compound  space group  case  theory  remark  result  experimental value
BiSBr  P21/m  sheet, 2 layers  rVV10  -  electron effective mass m* 0.24 m_0  -
SrPdAl$_{3}$  -  (100)-oriented film, about 13 Å thick, with Sn for the outermost Al  DFT-r2SCAN  -  mean density of states in a window of roughly ±0.2 eV centred on E$_{F}$ 0.438 states/eV per atom  -
Nb₂WCN₂(11-20) slab  P-6m2, No. 187  t_film = 5.9 Å  DFT-r2SCAN  -  vacuum work function 4.27 eV  -
ZrCoSi(100) surface  P4/nmm, No. 129  5.6 Å film  DFT (LDA)  -  mean density of states in a window of roughly ±0.2 eV centred on E$_{F}$ 0.899 states/eV per atom  -
Tl$_{2}$HSBr  P2$_{1}$/m, No. 11  -  N12  -  m$_{h}$* (harmonic average over directions) 0.924 m_0  -
Pd3Au3Ag  P63/m  (10-10) surface, 12.9 Å film  DFT-HSE06  -  calculated bandgap 0.00 eV  -
Ti$_{4}$Mn$_{16}$AlGa$_{3}$  P-43m, No. 215  -  DFT-r2SCAN  doubtful: the cell and its end members may not have kept one structure  energy relative to the composition-weighted average of TiMn$_{4}$Al and TiMn$_{4}$Ga in their F-43m forms -47.35 meV/atom  -
SrMgAgZn  R3m, No. 160  -  WC  -  mean density of states in a window of roughly ±0.4 eV centred on E$_{F}$ 0.527 states/eV per atom  -
In5Te2Se2S  R3m  -  OFR2  -  mean density of states in a window of roughly ±0.4 eV centred on E$_{F}$ 0.394 states/eV per atom  -
In4BiTe3  I4/mmm  neutral In vacancy (next to 1 Bi and 5 Te), 32-atom cell, from the pure elements  PET-OMat-S (machine-learned potential)  -  ΔE$_{f}$ 0.73 eV  -
W$_{2}$Ta$_{5}$Mo  P4/mmm, No. 123  -  DFT-r2SCAN  -  atomic volume 17.1 Å^3/atom  -
SrZnGa  Imm2, No. 44  neutral interstitial Ar ($\mathrm{Ar_{i}}$), 24-atom cell, from the pure elements  DFT-r2SCAN  -  ΔE$_{f}$ 3.69 eV  -
Nb$_{3}$S$_{4}$  P6$_{3}$/m, No. 176  -  LAK  doubtful: it includes the strain energy of another functional's geometry  formation energy -1.23 eV atom⁻¹  -
Cu2ZnSnS4  I-42m  Cr substituting for Cu, 1 in 8  DFT-HSE06  -  calculated maximum gap around the Fermi energy 0.329 eV; calculated E$_{gap}$ (HOMO-LUMO) 0.329 eV; net μ$_{spin}$ per cell 5 Bohr magnetons; largest atomic spin magnetic moment 3.899 Bohr magnetons  -
fcc iron  Fm-3m, No. 225  -  DFT (LDA)  -  mean density of states in a window of roughly ±0.4 eV centred on E$_{F}$ 1.796 states/eV per atom; spin polarization around the Fermi energy -16.90 %; largest atomic spin magnetic moment 2.413 Bohr magnetons  ordered moment = 0.7 μB (fcc, for Fe, metastable fcc phase)
W$_{2}$Ir$_{3}$Zn  P4/mmm, No. 123  neutral interstitial N ($\mathrm{N_{i}}$), 24-atom cell  DFT-PBEsol  -  mean density of states in a window of roughly ±0.4 eV centred on E$_{F}$ 0.463 states/eV per atom  -